First-principles data

- amorphous indium gallium oxide with an atomic In:Ga ratio of 3:1, In atom (bonded to 5 O at 2.06 to 2.21 Å), pristine structure from quench run 2: HSE06 on r²SCAN geometries (remark: such values missed their lab check, which had only other elements; a learned potential made the glass) QCC C_Q for In-115 373 MHz
- the gas-phase reaction SiH3N(CH3)2 → SiH2N(CH3)2 + H: rev-vdW-DF2//PBE0-D3(BJ) (remark: not checked against measurements) reaction enthalpy at 298 K 356.8 kJ mol⁻¹
- amorphous Si<sub>3</sub>N<sub>4</sub> surface with 4.3 NH<sub>2</sub> nm⁻² and 4.3 NH nm⁻², (cyclopentadienyl)tris(dimethylamido)hafnium adsorbed on a full inhibitor layer of acetylacetone (enol) (bound by Hacac + NH2* → C5H7O2* + NH3; 3.4 per nm²), less one molecule per cell,, at a gas pressure of 10 Pa, in a 1.16 nm² simulation cell: transition-state theory on rev-vdW-DF2//r²SCAN+rVV10 (remark: not checked against measurements; one patch of a glass that a learned potential made; the slab has a lower form; with estimated vibrations) base-10 logarithm of the equilibrium fractional coverage of the intact adsorbate at 250 °C, without reactions -8.6
- amorphous gallium zinc oxide with an atomic Ga:Zn ratio of 5:1, Ga atom (neighbours O at 1.90, 1.91, 1.94 and 1.95 Å; nearest metal Ga at 2.66 Å; 2.36 Å from the defect) at an O vacancy (charge +1; the missing O was bonded to 3 Ga; nearest metals Ga at 1.9 Å, Ga at 2.1 Å, Ga at 2.4 Å, Ga at 2.4 Å and Ga at 3.2 Å): LAK on r²SCAN geometries (remark: not checked against measurements; a learned potential made the glass; the isotropic part lacks core polarization; this form is never the stable one in HSE06) ⁶⁹Ga isotropic hyperfine coupling constant 952 MHz, ⁶⁹Ga principal HFCC (smallest in magnitude) 903 MHz, gallium-69 principal hyperfine parameter A of intermediate magnitude 906 MHz, ⁶⁹Ga hyperfine principal value (largest in magnitude) 1048 MHz